Q: What does r²SCAN + SOC give for Cd₄Se₃S in Pmn2₁, orthorhombic?
A: The valence-band Δ_SO is 0.28 eV, the spin splitting of the valence band is 0.00 meV and the spin splitting Δ_CB is 0.00 meV.